Calculated properties

r²SCAN+rVV10 predicts that Fr2MnTiS4 (No. 70) has an electron effective mass m_n* (density of states) of 3.2 mₑ, a N_C (300 K) of 1.4e+20 cm^-3, an E(next same-spin CB) − E(lowest CB) of 0.25 eV, a valence-band hole effective mass of 2.9 mₑ, a hole density-of-states effective mass of 5.0 mₑ and a 300 K effective density of valence-band states N_V of 2.8e+20 cm^-3.
r²SCAN+rVV10 gives NaHoSe2 (No. 166) an electron effective mass m_n* (density of states) of 1.3 mₑ, a N_C (300 K) of 3.7e+19 cm^-3, a splitting between the lowest and second-lowest conduction bands of 2.45 eV, a valence-band hole effective mass of 0.73 mₑ, a hole density-of-states effective mass of 1.4 mₑ and a 300 K effective density of valence-band states N_V of 4.3e+19 cm^-3.
r²SCAN+U predicts that Rb3MnO3 (No. 14) has an electron effective mass m_n* (density of states) of 2.0 mₑ, a N_C (300 K) of 6.9e+19 cm^-3, an E(next same-spin CB) − E(lowest CB) of 0.01 eV, a valence-band hole effective mass of 29 mₑ, a hole density-of-states effective mass of 19 mₑ and a 300 K effective density of valence-band states N_V of 2.1e+21 cm^-3.
DFT (r2SCAN) predicts that BaAgB9O15 (No. 161) has an electron effective mass m_n* (density of states) of 0.87 mₑ, a N_C (300 K) of 2e+19 cm^-3, a splitting between the lowest and second-lowest conduction bands of 0.58 eV, a hole density-of-states effective mass of 26 mₑ, a 300 K effective density of valence-band states N_V of 3.3e+21 cm^-3 and an energy separation between the two highest valence bands of 0.00 eV.
r²SCAN+rVV10 predicts that C14H18BrNOS (P21) has an electron effective mass m_n* (density of states) of 4.2 mₑ, a N_C (300 K) of 2.2e+20 cm^-3, a splitting between the lowest and second-lowest conduction bands of 0.08 eV, a valence-band hole effective mass of 8.0 mₑ, a hole density-of-states effective mass of 10 mₑ and a 300 K effective density of valence-band states N_V of 8.2e+20 cm^-3.
DFT (r2SCAN) predicts that YbSiN2 (No. 14) has an electron effective mass m_n* (density of states) of 0.46 mₑ, a N_C (300 K) of 7.8e+18 cm^-3, a splitting between the lowest and second-lowest conduction bands of 0.42 eV and an energy separation between the two highest valence bands of 0.00 eV.
DFT (r2SCAN) predicts that cubic YHO (No. 216) has an electron effective mass m_n* (density of states) of 2.5 mₑ, a N_C (300 K) of 9.9e+19 cm^-3, a splitting between the lowest and second-lowest conduction bands of 2.56 eV, a valence-band hole effective mass of 1.6 mₑ, a hole density-of-states effective mass of 7.6 mₑ and a 300 K effective density of valence-band states N_V of 5.3e+20 cm^-3.
r²SCAN+rVV10 predicts that Cs2CePmSe4 (No. 10) has an electron effective mass m_n* (density of states) of 1.0 mₑ, a N_C (300 K) of 2.6e+19 cm^-3, an E(next same-spin CB) − E(lowest CB) of 0.01 eV, a hole density-of-states effective mass of 25 mₑ, a 300 K effective density of valence-band states N_V of 3.2e+21 cm^-3 and an energy separation to the next valence band of the same spin of 1.48 eV.
r²SCAN+rVV10 gives Ag3(AsF6)I2 (No. 12) an electron effective mass m_n* (density of states) of 0.39 mₑ, a N_C (300 K) of 6.2e+18 cm^-3, a splitting between the lowest and second-lowest conduction bands of 1.87 eV, a valence-band hole effective mass of 0.80 mₑ, a hole density-of-states effective mass of 1.3 mₑ and a 300 K effective density of valence-band states N_V of 3.6e+19 cm^-3.
r²SCAN+rVV10 predicts that Na4HfTe4 (No. 121) has an electron effective mass m_n* (density of states) of 1.4 mₑ, a N_C (300 K) of 4.1e+19 cm^-3, a splitting between the lowest and second-lowest conduction bands of 0.26 eV, a valence-band hole effective mass of 3.6 mₑ, a hole density-of-states effective mass of 4.9 mₑ and a 300 K effective density of valence-band states N_V of 2.8e+20 cm^-3.
r²SCAN+rVV10 predicts that Ba5SnTe6 (C2/m) has an electron effective mass m_n* (density of states) of 0.99 mₑ, a N_C (300 K) of 2.5e+19 cm^-3, a splitting between the lowest and second-lowest conduction bands of 0.39 eV, a valence-band hole effective mass of 3.5 mₑ, a hole density-of-states effective mass of 6.9 mₑ and a 300 K effective density of valence-band states N_V of 4.6e+20 cm^-3.
DFT (r2SCAN) gives MnAl2Se3S (No. 1) an electron effective mass m_n* (density of states) of 2.4 mₑ, a N_C (300 K) of 9.3e+19 cm^-3, an E(next same-spin CB) − E(lowest CB) of 0.01 eV, a valence-band hole effective mass of 2.7 mₑ, a hole density-of-states effective mass of 5.4 mₑ and a 300 K effective density of valence-band states N_V of 3.2e+20 cm^-3.